Simulation summary

1. Cs3HIF (space group P21/m): r2SCAN+rVV10 minimum Cs–F interatomic distance 2.74 Å, minimum Cs–H interatomic distance 3.01 Å, minimum Cs–I interatomic distance 3.83 Å
2. Bi2FePdO6 (space group P21/c): r2SCAN+U minimum Fe–O interatomic distance 1.99 Å, minimum Pd–O interatomic distance 2.02 Å, minimum Bi–O interatomic distance 2.30 Å
3. PrZnGa (space group P6₃/mmc, #194): DFT-r2SCAN minimum Zn–Ga interatomic distance 2.57 Å, minimum Pr–Zn interatomic distance 3.23 Å
4. Sr₂Cu₃GaSn₄ (space group P4̄m2, #115): DFT-r2SCAN minimum Cu–Sn interatomic distance 2.58 Å, minimum Ga–Sn interatomic distance 2.73 Å, minimum Sr–Sn interatomic distance 3.42 Å
5. Li₄LaCu₃F₁₂ (space group Im3̄, #204): r2SCAN+U minimum Cu–F interatomic distance 1.97 Å, minimum Li–F interatomic distance 1.97 Å, minimum La–F interatomic distance 2.57 Å
6. Ra₂Ag₃CuSn₂S₈ (space group P1, #1): r2SCAN+rVV10 minimum Cu–S interatomic distance 2.20 Å, minimum Sn–S interatomic distance 2.40 Å, minimum Ag–S interatomic distance 2.44 Å, minimum Ra–S interatomic distance 3.29 Å
7. Ba6Ru3O14 (space group P3): DFT-r2SCAN minimum Ru–O interatomic distance 1.78 Å, minimum Ba–O interatomic distance 2.56 Å
8. TiAuSi₂ (space group Cmcm, #63): DFT-r2SCAN shortest Si–Si distance 2.33 Å, minimum Au–Si interatomic distance 2.43 Å, minimum Ti–Si interatomic distance 2.55 Å
9. RbKIn₂Br₄ (space group P2/m, #10): r2SCAN+rVV10 minimum In–Br interatomic distance 3.29 Å, minimum K–Br interatomic distance 3.30 Å, minimum Rb–Br interatomic distance 3.36 Å
10. Ba₂MgAg₃In₄ (space group P4̄m2, #115): DFT-r2SCAN minimum Ag–In interatomic distance 2.83 Å, minimum Mg–In interatomic distance 2.89 Å, minimum Ba–Ag interatomic distance 3.65 Å
11. Ba2CaBi2 (space group P-3m1): r2SCAN+rVV10 minimum Ba–Bi interatomic distance 3.42 Å, minimum Ca–Bi interatomic distance 3.63 Å
12. BaPbCdBr₆ (space group P3̄1c, #163): r2SCAN+rVV10 minimum Cd–Br interatomic distance 2.78 Å, minimum Pb–Br interatomic distance 3.01 Å, minimum Ba–Br interatomic distance 3.21 Å
13. CuFeF₅ (space group P1̄, #2): r2SCAN+U minimum Cu–F interatomic distance 1.86 Å, minimum Fe–F interatomic distance 1.92 Å
14. Hf6RuSi2 (space group P-62m): DFT-r2SCAN minimum Hf–Ru interatomic distance 2.62 Å, minimum Hf–Si interatomic distance 2.84 Å
15. Rb₇Au₅O₂ (space group Immm, #71): DFT-r2SCAN minimum Au–O interatomic distance 2.01 Å, minimum Rb–O interatomic distance 2.66 Å, minimum Rb–Au interatomic distance 3.45 Å
16. TaV₃Mn₄ (space group Pmmm, #47): DFT-r2SCAN minimum V–Mn interatomic distance 2.55 Å, minimum Ta–Mn interatomic distance 2.60 Å